DFT results

rev-vdW-DF2 run on Ti3Nb3Ge4 [C2, #5] finished: D(E) averaged from about 0.4 eV below to about 0.4 eV above E_F = 0.469 states/eV per atom
DFT-PBEsol run on Ba2Pt5Ga4 [Fmmm, #69], neutral Ba vacancy, 33-atom supercell finished: D(E) averaged from about 0.4 eV below to about 0.4 eV above E_F = 0.350 states/eV per atom
WC run on Ti2O3 [Pbcn] finished: D(E) averaged from about 0.4 eV below to about 0.4 eV above E_F = 0.647 states/eV per atom
DFT-PBEsol run on Ni3Au5 [Cmmm, #65], Au-site Ag (site 1 of 3), sublattice concentration 1/20 finished: D(E) averaged from about 0.4 eV below to about 0.4 eV above E_F = 1.391 states/eV per atom, spin polarisation of the electronic states near the Fermi level = -11.46 %, total magnetization of the cell = 1.281 μ_B, maximum spin magnetic moment on a single atom = 0.128 μ_B